Simulation summary

LDA run on Hg3ZnS3Se in Pm finished: volume = 24 Å³/atom
PET-MAD-S 1.6+D3(BJ) (machine-learned potential) run on Al2B3As4P in Cm finished: volume = 16 Å³/atom
PBE run on Mg2SeS in P4/mmm finished: volume = 19 Å³/atom
MACE-MPA-0 (machine-learned potential) run on PtNiSi2 in Pmc21 finished: volume = 14 Å³/atom